## MnZrNbN2 [P4/nmm, tetragonal]
DFT-r2SCAN results
rigidity modulus: 116 GPa
modulus of elasticity in tension: 295 GPa

## Ti3Nb2Sb [P-3c1, trigonal]
DFT-r2SCAN results
net magnetization: 0.21 μ_B/atom

## Na4MgTi4Te9 [P3m1, trigonal]
DFT-r2SCAN results
volume per atom: 27.7 Å³ per atom

## Co2MnO5(OH) [Pmn21], (001) surface
r2SCAN+rVV10 results
surface formation energy: 1.56 J m⁻²

## Ca2CoPd2Si [C2/m, monoclinic]
DFT-PBEsol results
formation energy per atom: -0.59 eV/atom

## Ba3Sn4Ge2 [P-3m1]
DFT-r2SCAN results
volume per atom: 33.3 Å³ per atom

## SrScO [Cmcm, orthorhombic]
DFT-r2SCAN results
remark: the magnetic order is undecided
maximum local magnetic moment: 0.08 μ_B
μ_0M_s: 0.01 T
Fermi-level spin polarization magnitude: 16 %

## MoNi2ZnP3 [Pm]
r2SCAN+rVV10 results
volumetric mass density: 6.56 g/cm3
energy relative to the most stable decomposition products: 63 meV atom⁻¹
cohesive energy Ec: 4.49 eV/atom
DOS at EF: 0.28 per eV per atom